First-principles data

| crystal | system | functional | remark | ΔBE(Ta 4f7/2) vs. the substrate peak [eV] |
|---|---|---|---|---|
| bare θ-TaN(0001), ending in Ta | surface Ta atom (bonded to H and 3 N, and to O of the adsorbate; level with the adsorbate-free surface's top heavy atom; one of 2 alike) beside reacted MeOH (split into CH3O (on Ta) and H (on Ta)), areal coverage of 1.12 per square nanometer | PBEsol ΔSCF on r²SCAN+rVV10 geometries | its lab check passed, but had no case like this; the surface is metastable, as it has a lower form; other products may be lower | -0.31 |